Calculations on LuBiAl2O6 in R3 with PBE yield a compression modulus of 144 GPa.